Computed values

Crystal, Space group, System, Theory, Remark, "Classical electron trapping barrier from configuration-coordinate potential energy curves, defect charge +1 before capture [eV]", "Marcus-theory energy barrier to electron capture, initial charge +1 [eV]"
monoclinic HfO2, P21/c, "interstitial Rh, net spin 0 μB at charge +1 and 1 μB at charge 0", HISS, "one charge is never the lowest (negative U); a lower electronic state was found; such barriers missed their lab check, and real ones can be far lower", 0.01, 0.01